Calculated properties

An interstitial hydrogen atom (H_i) in TiAlN2 in I41/amd, no. 141 (other low-energy H position, CN = 1 (N), 0.90 Å to the nearest regular N lattice site) was studied in PBEsol on rescaled r²SCAN geometries (remark: not checked against measurements), where its relative energy (above r2SCAN's most stable site, which has H next to 2 Ti and 4 N and 2 Al; without zero-point energy) equals 0.04 eV.

Within DFT-r2SCAN, an interstitial hydrogen atom (H_i) in Mo3Al in Pm-3n, no. 223 (a further low-energy site, H surrounded by 3 Mo and 1 Al, offset 1.70 Å from the closest undisplaced Mo position) (remark: not checked against measurements) is found to have an energy relative to the most stable r2SCAN site (H with 3 Mo and 1 Al neighbors) excluding zero-point energy of 0.17 eV.